Simulation summary

Compound & Case & Functional & Remark & Result \\
\hline
pristine (110) facet of Ta & ordered monolayer of the sulfonic acid C6H6O3S (R-SO3H → RSO3* + ½ H2, R = phenyl) & rev-vdW-DF2 & not checked against measurements; a small difference, which magnifies errors; at one density or more, a packing with broken molecules is lower, so the layer may not last & reaction energy per added molecule (on going from 4.35 to 5.21 per nm², negative if favourable) 0.3 eV \\
bare WC(0001), ending in W & ordered monolayer of the phosphonic acid C6H7O3P (R-PO(OH)2 → RPO3H* + ½ H2, R = phenyl) & BEEF-vdW on rev-vdW-DF2 geometries & not checked against measurements; a small difference, which magnifies errors & reaction energy per added molecule (on going from 3.42 to 3.90 per nm², negative if favourable) -3.2 eV; reaction energy per added molecule (on going from 3.90 to 4.55 per nm², negative if favourable) -3.8 eV \\